According to r2SCANh, Tl3SbS4 in I-43m has a net moment of 0.0 μB/atom.
According to DFT (PBE), potassium pentafluoroantimonate(III) (K2SbF5) in No. 63 has a net moment of 0.0 μB/atom.
At the r2SCAN meta-GGA level, Tl2CdSnS4 (thallium cadmium tin sulfide) in No. 51 shows a net moment of 0.0 μB/atom.
At the r2SCAN meta-GGA level, Ti3Re3Ge2Si in No. 189 shows a net moment of 0.0 μB/atom.
At the HSEsol level, CsAgBr2 in Cmcm shows a net moment of 0.0 μB/atom.
According to DFT (PBE), Np3Zr3Ru4Hg2 in P4/mmm has a net moment of 0.3 μB/atom.
According to r2SCAN+U, SrLaFe2O6 (strontium lanthanum iron oxide) in No. 148 has a net moment of 0.4 μB/atom.
According to r2SCAN+rVV10, arsenic trioxide (As2O3) in No. 4 has a net moment of 0.0 μB/atom.
At the r2SCAN meta-GGA level, cesium hexafluoroscandate (Cs3ScF6) in No. 167 shows a net moment of 0.0 μB/atom.
At the r2SCAN meta-GGA level, MgAl2P2 (magnesium aluminum phosphide) in No. 194 shows a net moment of 0.0 μB/atom.
At the r2SCAN meta-GGA level, PdGeSe in Pca21 shows a net moment of 0.0 μB/atom.
At the r2SCAN+rVV10 level, Th(PO4)Cl in No. 57 shows a net moment of 0.0 μB/atom.
At the DFT (PBE) level, Cs2SiTe3 in C2/m shows a net moment of 0.0 μB/atom.
According to r2SCAN+U+rVV10, wurtzite cobalt(II) oxide in No. 186 has a net moment of 0.0 μB/atom.
According to r2SCAN+rVV10, Ti2Be4B2C3 in No. 166 has a net moment of 0.0 μB/atom.
According to r2SCAN meta-GGA, ordered Cs0.5Li0.5OsO3 in No. 194 has a net moment of 0.0 μB/atom.
At the r2SCAN meta-GGA level, barium platinate (BaPtO3) in No. 186 shows a net moment of 0.0 μB/atom.
At the DFT (PBE) level, ordered BeGe0.6Si0.4N2 in No. 1 shows a net moment of 0.0 μB/atom.
According to r2SCAN+U, Ba5V5O14 (barium vanadium oxide) in No. 164 (remark: the magnetic order is undecided) has a net moment of 0.3 μB/atom.
At the r2SCAN+U level, Zn2FeRuO6 in R3 shows a net moment of 0.2 μB/atom.
According to r2SCAN+rVV10, NaCl-type tin arsenide has a net moment of 0.0 μB/atom.
According to HSE06 hybrid DFT, copper germanium selenide (Cu2GeSe3) in No. 9 has a net moment of 0.0 μB/atom.
At the LAK level, SrMg2P2 (strontium magnesium phosphide) in No. 164 shows a net moment of 0.0 μB/atom.
According to r2SCAN meta-GGA, the Zr-W-Co-Ga compound ZrWCo4Ga2 in No. 123 has a net moment of 0.5 μB/atom.
According to r2SCAN+rVV10, BaTl3InPo3 in No. 42 has a net moment of 0.0 μB/atom.
At the r2SCAN meta-GGA level, 1201-type TlSr2CoO5 in No. 123 (remark: the magnetic order is undecided) shows a net moment of 0.3 μB/atom.
At the DFT (PBE) level, chalcopyrite beryllium silicon nitride in No. 122 shows a net moment of 0.0 μB/atom.
At the DFT (PBE) level, Eu2RuRhSi2 (europium ruthenium rhodium silicide) in No. 115 shows a net moment of 2.4 μB/atom.
At the r2SCAN+rVV10 level, RbKBe2O3 (rubidium potassium beryllium oxide) in No. 62 shows a net moment of 0.0 μB/atom.
At the r2SCANh level, Pb4Y3F17 in R-3 shows a net moment of 0.0 μB/atom.
At the r2SCAN meta-GGA level, Cs4Ag2Te3 (cesium silver telluride) in No. 63 shows a net moment of 0.0 μB/atom.
According to r2SCAN meta-GGA, rhenium tetraphosphide (ReP4) in No. 61 has a net moment of 0.0 μB/atom.